{"compound": "clean CoSi2(111) terminated by a Si-Co-Si trilayer", "system": "reaction HfCl4 → HfCl3* + Cl* at a full inhibitor layer of aniline (bound by aniline → C6H6N* + H*; 3.6 per nm²), A = 1.10 nm² per cell", "method": "optB88-vdW//r2SCAN+rVV10", "remark": "not checked against measurements; the top may be a constrained point on the way into the layer", "energy of the transition state with respect to the separated reactants [eV]": 0.59, "ΔE_TS, inhibited minus uninhibited surface, each at its best site [eV]": 1.41}
{"compound": "amorphous HfO2 with 6.7 OH per nm²", "system": "reaction Hf(NMe2)4 → HfC8H24N4(H)* (in which the surface's O-H bond parts, with what it took from the surface in brackets; Hf(NMe2)4 = tetrakis(dimethylamido)hafnium) at a full inhibitor layer of butyltrihydroxysilane (bound by Si(nBu)(OH)3 + OH* → SiC4H11O3* + H2O; 4.2 per nm²), less one molecule per cell,, 1.19 nm² cell, gas at 10 Pa", "method": "transition-state theory on rev-vdW-DF2//r2SCAN+rVV10", "remark": "not checked against measurements; from a constrained structure, not a true saddle; one patch of a glass that a learned potential made; the product can fall back, so it assumes a further step that takes 1 s; the reference layer relaxed to a lower form; with estimated vibrations", "common logarithm of the net per-site reaction rate in s⁻¹ at 150 °C, competition from other reactions ignored": -6.6, "common logarithm of the net per-site reaction rate in s⁻¹ at 250 °C, competition from other reactions ignored": -9.3, "common logarithm of the net per-site reaction rate in s⁻¹ at 350 °C, competition from other reactions ignored": -11.2}
{"compound": "clean TiN(100)", "system": "reaction Mo(CO)6 → Mo(CO)5* + CO* at a full inhibitor layer of butylphosphonic acid (bound by BuPO3H2 → PC4H10O3* + ½ H2; 5.6 per nm²), less one molecule per cell,, A = 1.78 nm² per cell", "method": "optB88-vdW//r2SCAN+rVV10", "remark": "not checked against measurements; a surface atom is drawn up, over an unknown barrier; from a constrained structure, not a true saddle", "energy of the transition state with respect to the separated reactants [eV]": 5.32, "ΔE_TS, inhibited minus uninhibited surface, each at its best site [eV]": 6.14}
{"compound": "clean W(110)", "system": "reaction [C2H3O2]* + Hf(MeCp)2Me2 → Me* + [C2H3O2]Hf(MeCp)2Me* (Hf(MeCp)2Me2 = dimethylbis(methylcyclopentadienyl)hafnium) at a full inhibitor layer of acetic acid (bound by AcOH → C2H3O2* + ½ H2; 7.4 per nm²), less one molecule per cell,, cell footprint 1.48 nm², gas pressure set to 10 Pa", "method": "transition-state theory on optB88-vdW//r2SCAN+rVV10", "remark": "not checked against measurements; from a constrained structure, not a true saddle; its electronic state is in doubt; the final products' energy is unknown; with estimated vibrations", "common logarithm of the net per-site reaction rate in s⁻¹ at 150 °C, competition from other reactions ignored": -45.8, "common logarithm of the net per-site reaction rate in s⁻¹ at 250 °C, competition from other reactions ignored": -37.6, "common logarithm of the net per-site reaction rate in s⁻¹ at 350 °C, competition from other reactions ignored": -32.1}
{"compound": "clean Ru(0001)", "system": "reaction Hf(NMe2)4 → C8H23HfN4* + H* (by C-H scission; Hf(NMe2)4 = tetrakis(dimethylamido)hafnium) at a full inhibitor layer of butylsilane (bound by SiH3(nBu) → SiC4H10* + H2; 6.3 per nm²), less one molecule per cell,, cell footprint 1.57 nm², gas pressure set to 10 Pa", "method": "transition-state theory on r2SCAN+rVV10", "remark": "not checked against measurements; a surface atom is drawn up, over an unknown barrier; from a constrained structure, not a true saddle; the reference layer relaxed to a lower form; with estimated vibrations", "Arrhenius activation energy of the reaction from the adsorbed state at 250 °C [eV]": 5.43, "lg(A/s⁻¹) for the forward reaction of the adsorbed reactant, T = 250 °C": 8.6, "log10 of the forward rate constant from the adsorbed state (s⁻¹) at 250 °C": -43.7, "base-10 logarithm of the reactive sticking coefficient, 250 °C": -57.8}
{"compound": "amorphous Al2O3 with 7.2 OH per nm²", "system": "reaction [C2H5S2]* + MoCl5 → Cl* + [C2H5S2]MoCl4 at a full inhibitor layer of 1,2-ethanedithiol (bound by ethanedithiol + OH* → C2H5S2* + H2O; 2.7 per nm²), 1.11 nm² cell, gas at 10 Pa", "method": "transition-state theory on rev-vdW-DF2//r2SCAN+rVV10", "remark": "not checked against measurements; an unconfirmed saddle; one patch of a glass that a learned potential made; the separated products may be too high; the slab has a lower form; with estimated vibrations", "common logarithm of the net per-site reaction rate in s⁻¹ at 250 °C, competition from other reactions ignored": 4.1, "common logarithm of the net per-site reaction rate in s⁻¹ at 400 °C, competition from other reactions ignored": 4.1, "common logarithm of the net per-site reaction rate in s⁻¹ at 550 °C, competition from other reactions ignored": 3.8}
{"compound": "bare Cu(111)", "system": "reaction [C4H9S]* + TiI4 → I* + [C4H9S]TiI3 at a full inhibitor layer of butanethiol (bound by BuSH → C4H9S* + ½ H2; 6.1 per nm²), 1.48 nm² cell", "method": "r2SCAN+rVV10", "remark": "not checked against measurements; the separated products may be too high", "reaction energy from the separated reactants to the separated products [eV]": 0.30}
{"compound": "Si(100)-(2×1):NH2,H (one pair per dimer, NH2 confined to one side of the dimer row)", "system": "reaction Si-H* + Ru(dmbd)(CO)3 → Si-Ru(CO)3(dmbd·H)* (Ru(dmbd)(CO)3 = tricarbonyl(2,3-dimethylbutadiene)ruthenium), A = 1.18 nm² per cell", "method": "rev-vdW-DF2//r2SCAN+rVV10", "remark": "r2SCAN+rVV10 missed its lab check on barriers; the saddle may be that of another motion", "activation barrier relative to the adsorbed state [eV]": 1.61, "energy of the transition state with respect to the separated reactants [eV]": 1.06}
{"compound": "bare Mo(110)", "system": "MoF6 adsorbed on a full inhibitor layer of butanethiol (bound by BuSH → C4H9S* + ½ H2; 5.9 per nm²), less one molecule per cell,, 1.54 nm² cell", "method": "optB88-vdW//r2SCAN+rVV10", "remark": "not checked against measurements", "ΔE_ads for the molecularly adsorbed state (negative = stable) [eV]": -2.07}
{"compound": "bare cubic TaN(100), distorted", "system": "reaction [C6H6N]* + Ta(NMe2)5 → NMe2* + [C6H6N]Ta(NMe2)4* (Ta(NMe2)5 = pentakis(dimethylamido)tantalum) at a full inhibitor layer of aniline (bound by aniline → C6H6N* + ½ H2; 3.9 per nm²), less one molecule per cell,, 1.54 nm² cell", "method": "rev-vdW-DF2//r2SCAN+rVV10", "remark": "not checked against measurements; from a constrained structure, not a true saddle; its electronic state is in doubt; the ideal slab's distortion is peculiar to this cell", "energy of the transition state with respect to the separated reactants [eV]": 5.30, "activation barrier relative to the adsorbed state [eV]": 6.16}
{"compound": "disordered RuO2 layer on Ru(0001), with 3.8 OH per nm² (a model of ruthenium's native oxide)", "system": "reaction O-H* + Ru(EtCp)2 → O-Ru(EtCp)* + EtCpH (Ru(EtCp)2 = bis(ethylcyclopentadienyl)ruthenium) at a full inhibitor layer of bis(dimethylamino)dimethylsilane (bound by SiMe2(NMe2)2 + H* → SiC4H12N* + C2H7N; 1.9 per nm²), A = 1.57 nm² per cell", "method": "r2SCAN+rVV10", "remark": "not checked against measurements; a spectator ligand has slipped on or left its metal; one patch of a glass that a learned potential made", "energy of the transition state with respect to the separated reactants [eV]": 1.86, "activation barrier relative to the adsorbed state [eV]": 2.69, "ΔE_TS, inhibited minus uninhibited surface, each at its best site [eV]": 1.58, "ΔE_r for forming the adsorbed products from the non-interacting reactants [eV]": 1.79}
{"compound": "hydroxylated (0001) surface of wurtzite ZnO with 5.6 bridging OH groups per nm²", "system": "reaction Ru(tmm)(CO)3 → Ru(tmm)(CO)2* + CO (Ru(tmm)(CO)3 = tricarbonyl(trimethylenemethane)ruthenium) at a full inhibitor layer of (dimethylamino)trimethylsilane (bound by SiMe3(NMe2) + H* → SiC3H9* + C2H7N; 2.8 per nm²), less one molecule per cell,, A = 1.44 nm² per cell", "method": "ωB97M-V//r2SCAN+rVV10", "remark": "not checked against measurements; from a constrained structure, not a true saddle; the polar slab has an unscreened field", "energy of the transition state with respect to the separated reactants [eV]": 0.90, "activation barrier relative to the adsorbed state [eV]": 1.80}
{"compound": "hydroxylated SiO2(101) in the α-cristobalite phase with 4.9 single (Q³) silanol sites per nm²", "system": "tetrakis(ethylmethylamido)hafnium adsorbed, A = 1.63 nm² per cell", "method": "optB88-vdW//r2SCAN+rVV10", "remark": "not checked against measurements", "ΔE_ads for the molecularly adsorbed state (negative = stable) [eV]": -1.46}
{"compound": "bare TiC(100)", "system": "reaction Hf(NMe2)4 → Hf(NMe2)3* + NMe2* (Hf(NMe2)4 = tetrakis(dimethylamido)hafnium), 1.21 nm² cell, gas at 10 Pa", "method": "transition-state theory on optB88-vdW//r2SCAN+rVV10", "remark": "r2SCAN+rVV10 missed its lab check on sticking probabilities; crowded by its periodic images; the product can fall back, so it assumes a further step that takes 1 s", "common logarithm of the net per-site reaction rate in s⁻¹ at 150 °C, competition from other reactions ignored": -4.6, "common logarithm of the net per-site reaction rate in s⁻¹ at 250 °C, competition from other reactions ignored": -3.7, "common logarithm of the net per-site reaction rate in s⁻¹ at 350 °C, competition from other reactions ignored": -3.4, "common logarithm of the net per-site reaction rate in s⁻¹ at 450 °C, competition from other reactions ignored": -5.4}
{"compound": "clean Pt(111)", "system": "tricarbonyl(trimethylenemethane)ruthenium adsorbed on a full inhibitor layer of 3-hexyne (bound by hexyne → C6H9* + ½ H2; 3.0 per nm²), less one molecule per cell,, A = 1.67 nm² per cell", "method": "rev-vdW-DF2//r2SCAN+rVV10", "remark": "not checked against measurements; it binds more strongly between the inhibitors", "ΔE_ads for the molecularly adsorbed state (negative = stable) [eV]": -0.09}
{"compound": "bare C54-TiSi2(001)", "system": "reaction C4H9S* + H2 → BuSH + H* at a full inhibitor layer of butanethiol (bound by BuSH → C4H9S* + H*; 5.1 per nm²), 1.57 nm² cell, gas at 10 Pa", "method": "transition-state theory on optB88-vdW//r2SCAN+rVV10", "remark": "r2SCAN+rVV10 missed its lab check on layers' densities and losses; a higher saddle may lie on the way; the loss may only thin the layer; the slab has a lower form", "common logarithm of the net per-site reaction rate in s⁻¹ at 150 °C, competition from other reactions ignored": -15.8, "common logarithm of the net per-site reaction rate in s⁻¹ at 250 °C, competition from other reactions ignored": -11.2, "common logarithm of the net per-site reaction rate in s⁻¹ at 350 °C, competition from other reactions ignored": -8.1, "common logarithm of the net per-site reaction rate in s⁻¹ at 450 °C, competition from other reactions ignored": -5.9}